Formula & Space group & System & Theory & Remark & Result \\
\hline
BaAuZn & C2/m & - & DFT (r2SCAN) & - & Au quadrupolar coupling constant C$_{Q}$ (absolute value) 247 MHz; highest-frequency Au NQR line 126 MHz \\
Ti$_{3}$VIr$_{2}$ & Pmmm, orthorhombic & iridium-193 Mössbauer spectra & DFT (r2SCAN) & - & quadrupole splitting ΔE$_{Q}$ of Ir -2.72 mm/s; principal component of the electric field gradient at the iridium site -15.8 ×10²¹ V/m²; quadrupole asymmetry parameter for iridium 0.87 \\
BaAg$_{2}$SiSe$_{2}$S$_{2}$ & C2, monoclinic & - & r²SCAN+rVV10 & - & Si a-axis RMS displacement at 298 K 0.095 angstrom; root-mean-square displacement of silicon atoms along b at 298 K 0.102 angstrom; 298 K rms displacement ⟨u_c²⟩^(1/2) of silicon atoms 0.094 angstrom; Se a-axis RMS displacement at 298 K 0.117 angstrom; root-mean-square displacement of selenium atoms along b at 298 K 0.121 angstrom; 298 K rms displacement ⟨u_c²⟩^(1/2) of selenium atoms 0.105 angstrom \\
Nb2IrGa3 & P63/mmc & - & DFT (r2SCAN) & - & Ir quadrupolar coupling constant C$_{Q}$ (absolute value) 49.6 MHz; highest-frequency Ir NQR line 24.8 MHz \\
Y2HfPt2 & P4/mbm & - & DFT (r2SCAN) & - & principal component of the electric field gradient at the hafnium site 25.2 ×10²¹ V/m²; Hf quadrupolar coupling constant C$_{Q}$ (absolute value) 2057 MHz; highest-frequency Hf NQR line 441 MHz \\
IrAsS & Pmn2$_{1}$, orthorhombic & iridium-193 Mössbauer spectra & DFT (r2SCAN) & - & quadrupole splitting ΔE$_{Q}$ of Ir 1.01 mm/s; principal component of the electric field gradient at the iridium site 6.48 ×10²¹ V/m²; quadrupole asymmetry parameter for iridium 0.31 \\
SrZrPt2Zn2 & P-3m1 & - & DFT (r2SCAN) & - & principal component of the electric field gradient at the platinum site 19.8 ×10²¹ V/m²; quadrupole asymmetry parameter for platinum 0.00 \\
Sc$_{4}$Ni$_{2}$RhAu & R$\bar{3}$m, rhombohedral & - & DFT (r2SCAN) & - & principal component of the electric field gradient at the gold site -1.50 ×10²¹ V/m²; quadrupole asymmetry parameter for gold 0.00; Au quadrupolar coupling constant C$_{Q}$ (absolute value) 19.8 MHz; highest-frequency Au NQR line 9.92 MHz \\
LaPdPt$_{2}$Al$_{2}$ & P$\bar{3}$m1, trigonal & - & DFT (r2SCAN) & - & principal component of the electric field gradient at the platinum site 12.5 ×10²¹ V/m²; quadrupole asymmetry parameter for platinum 0.00 \\
MnRuP & Pm & - & DFT (r2SCAN) & - & maximum local spin magnetic moment μ$_{spin}$ within a sphere 3.08 Bohr magnetons \\
I$\bar{4}$2d MgSiAs$_{2}$(001)/I$\bar{4}$2d ZnSnP$_{2}$(100) stack, fit 3 & - & - & hybrid DFT (HSE06) & not checked against measurements & barrier height for holes going from the film to the substrate 0.04 eV; barrier height for electrons going from the substrate to the film 0.07 eV \\
Ba3Pd2Au2Ge4 & Immm & - & DFT (r2SCAN) & - & Au quadrupolar coupling constant C$_{Q}$ (absolute value) 533 MHz; highest-frequency Au NQR line 268 MHz \\
NaEuPS$_{4}$ & P2$_{1}$/m, monoclinic & - & r²SCAN+U & - & Curie temperature T$_{C}$ 1.6 K; mean-field ordering temperature 3.3 K; Curie–Weiss θ 3.3 K; bandwidth of the spin-wave dispersion 0.44 meV; stiffness constant D in the magnon dispersion E = Dq² 0.38 meV Å²; exchange stiffness coefficient 0.01 pJ/m \\
Sn5SeS4 & C2/m & holes & HSE06 + spin-orbit coupling & - & Seebeck coefficient (1e+21 cm⁻³ doping, 600 K) 59 μV K⁻¹ \\
Fm-3m PbSe(110) on Pca21 ZrO2(110) & - & - & r²SCAN+rVV10 with HSE06 band edges & this method missed its lab check & barrier height for electrons going from the substrate to the film -2.33 eV \\
ZrPt$_{2}$Ag & I4/mmm, tetragonal & - & DFT (r2SCAN) & - & principal component of the electric field gradient at the platinum site 4.02 ×10²¹ V/m²; quadrupole asymmetry parameter for platinum 0.00 \\